Computed values

VSb$_2$Se$_4$ in P$\bar{1}$, W$_{V}$ center (site 1 of 2), on 1 of 4 sublattice sites by HSE06 hybrid DFT → N(E) within ~0.4 eV of E$_F$ 0.157 states/eV per atom, spin polarization around the Fermi energy 50.39 %, M$_{tot}$ per cell 7 μB, maximum local spin moment 2.677 μB
SrCa$_2$Au(110) surface in P4mm, d$_{slab}$ = 10.6 Å by HSE12s+SOC → work function Φ 2.7 eV
Cs2SrPb2Se4 in C2/m by MACE-MPA-0 (machine-learned potential) → volume per atom 39 Å³ per atom
PbZrO3 in Pbam, Ge substituting for Pb (8-fold site), 1 in 8 by r2SCAN meta-GGA → energy of substitution 0.6 eV